ωB97M-V//ωB97X-D3(BJ) run on gas-phase dissociative electron attachment e⁻ + Cu(OEt) → Cu + OEt⁻ (remark: not checked against measurements) finished: Eth (thermochemical, 0 K) = 0.94 eV